monoclinic ordered GaTe0.375Se0.625 (Pm, no. 6), neutral interstitial Cu atom (Cu(i)), relative to the pure elements, supercell of 32 atoms by MACE-MPA-0+D3(BJ) (machine-learned potential) => formation energy 0.90 eV
hexagonal ordered WSe0.5Te1.5 (P-6m2, no. 187), neutral Se-on-W antisite (SeW) (site 3 of 3), relative to the pure elements, supercell of 48 atoms by DFT-HSE06 (remark: doubtful: it includes the strain energy of another functional's geometry) => formation energy 2.96 eV
AcCuTeO6 (P312), neutral Ac interstitial, 27-atom cell, from the pure elements by DFT-PBEsol (remark: doubtful: two programs disagree under PBEsol) => formation energy -4.90 eV
triclinic Ag7Cu (P-1, no. 2), neutral vacancy on the Ag sublattice (VAg) (site 4 of 4), Cu-rich environment, 24 atoms per supercell by PET-OMat-S (machine-learned potential) => formation energy 0.78 eV
La2RuIrP2O2 (P-4m2), neutral O vacancy (site 2 of 2), 32-atom cell, from the pure elements by DFT-r2SCAN => formation energy 5.85 eV
cubic AuNi5Se8 (F-43m, no. 216), neutral vacancy on the Ni sublattice (VNi) (4-fold site), relative to the pure elements, supercell of 28 atoms by PET-OMat-S (machine-learned potential) => formation energy 0.49 eV
Ti4Zr2C5 (R-3m), neutral Ti interstitial, 33-atom cell, from the pure elements by DFT-r2SCAN => formation energy 1.96 eV
hexagonal Ba5Ga5Si (P-6m2, no. 187), neutral vacancy on the Ga sublattice (VGa) (4-fold site), relative to the pure elements, supercell of 33 atoms by PET-MAD-S 1.6 (machine-learned potential) => formation energy 1.44 eV
rhombohedral Hf2GaC (R-3m, no. 166), neutral vacancy on the Hf sublattice (VHf), relative to the pure elements, supercell of 28 atoms by DFT-r2SCAN => formation energy 5.14 eV
monoclinic LaSc3Al8 (Cm, no. 8), neutral vacancy on the Sc sublattice (VSc) (next to 12 Al and 4 Sc), relative to the pure elements, supercell of 36 atoms by DFT-r2SCAN => formation energy 2.64 eV
Zr4CuC2N (R-3m), neutral Cu vacancy, 32-atom cell, from the pure elements by BEEF-vdW (remark: doubtful: it includes the strain energy of another functional's geometry) => formation energy 0.82 eV
InGa2AlP4 (P3m1), neutral Al vacancy, 32-atom cell, from the pure elements by PET-OMat-S (machine-learned potential) => formation energy 4.43 eV